Computed values

Within GW (G0W0@PBEsol), antifluorite Na2O is found to have a calculated bandgap of 3.69 eV.

Within DFT-PBE, ZnCdO2(010) in Cm (6.8 Å slab) is found to have an electron affinity (EA) of 4.90 eV.